Calculated properties

| Formula | Symmetry | Case | Theory | Electronic density of states near the Fermi level (within about 0.2 eV) [states/eV per atom] |
|---|---|---|---|---|
| Ni4AgS8 | F-43m | (001) surface, 4.8 Å film | GGA-PBEsol | 0.593 |